We ran ωB97X-D3(BJ) on gaseous ZnMeBr⁺ (doublet, cation of: bromo(methyl)zinc) and found that its r(Zn-C) is 2.185 Å, its r(Zn-Br) is 2.190 Å and its ∠Br–Zn–C is 179 degrees.